DFT results

formula  space group  case  method  remark  result
In3GaAl4Sb3As5  Pm  -  DFT-LDA  doubtful: the gap is so narrow that the bands may be crossed or inverted  computed electronic band gap 0.14 eV
Ti2Ru3Ni2Al3  P4mm  neutral V_Ti defect (next to 1 Al, 8 Ru and 5 Ti), supercell of 40 atoms  r2SCAN meta-GGA  -  average displacement of first-nearest-neighbor atoms away from the defect site -0.023 Å; greatest distance moved by any host atom 0.113 Å